{"compound": "eta-Ti₄Ni₂O(100)", "method": "r2SCAN", "E_ads(F) from r2SCAN [eV]": -2.787}
{"compound": "MAX-phase niobium gallium carbide(101̄0)", "system": "slab: large", "method": "r2SCAN", "E_ads(F) from r2SCAN [eV]": -1.875}
{"compound": "holmium copper silicide HoCu₁₁Si", "space_group": "C2/m", "method": "r2SCAN", "E_ads(F) from r2SCAN [eV]": -2.076}
{"compound": "titanium vanadium nitride TiVN", "space_group": "P4/nmm", "system": "(001) slab", "method": "r2SCAN", "E_ads(F) from r2SCAN [eV]": -1.221}
{"compound": "intermetallic Ti₃W(001)", "space_group": "P2₁/m", "method": "r2SCAN", "E_ads(F) from r2SCAN [eV]": -2.629}
{"compound": "intermetallic Cu₇Au(111)", "space_group": "Fm3̄m", "method": "r2SCAN", "E_ads(F) from r2SCAN [eV]": -0.463}
{"compound": "intermetallic HfTi₂Tc", "space_group": "Immm", "method": "r2SCAN", "E_ads(F) from r2SCAN [eV]": -3.178}
{"compound": "hafnium carbide Hf₃C₂", "space_group": "Fddd", "method": "r2SCAN", "E_ads(F) from r2SCAN [eV]": -2.737}
{"compound": "lithium niobium oxide LiNb₂O₅", "space_group": "Cmcm", "method": "r2SCAN", "remark": "−2.48 eV on another face", "E_ads(F) from r2SCAN [eV]": -2.899}
{"compound": "niobium germanide Nb₃Ge₂", "space_group": "P4/mbm", "system": "(211) slab", "method": "r2SCAN", "E_ads(F) from r2SCAN [eV]": -2.218}
{"compound": "Hf5TaC4", "space_group": "C2/m", "system": "(100) surface", "method": "r2SCAN", "E_ads(F) from r2SCAN [eV]": -2.882}
{"compound": "Ca3Cu4", "space_group": "Immm", "system": "(100) surface, slab: large", "method": "r2SCAN", "E_ads(F) from r2SCAN [eV]": -3.022}